Simulation summary

Formula	Case	Theory	Remark	Lower bound on the transition state's imaginary frequency [cm-1]
α-cristobalite SiO2(101) with 4.9 single silanols per nm²	reaction O-Ta(NtBu)(NEtMe)2* + H2O → O-Ta(NtBu)(NEtMe)(OH)* + HNEtMe (co-reactant's ligand exchange; following O-H* + Ta(NtBu)(NEtMe)3 → O-Ta(NtBu)(NEtMe)2* + HNEtMe; the grafted Ta is bonded to one O of the surface), 1.63 nm² cell	r²SCAN+rVV10	the reference surface relaxed to a lower form	273